DFT results

a-InGaZnO₄ model prepared by cooling at 3 K/ps, Zn atom (bonded to 4 O; 3.36 Å from the defect) at an O vacancy holding two H (charge +2; as one H on metal and a hydroxyl; the missing O was bonded to 2 In and 1 Zn; nearest metals In at 2.1 Å, Zn at 2.1 Å, In at 2.2 Å, Ga at 2.9 Å and Zn at 3.4 Å) by HSE06 on r2SCAN geometries (remark: such values missed their lab check; a learned potential made the glass) -> ⁶⁷Zn quadrupolar coupling constant C_Q -28.6 MHz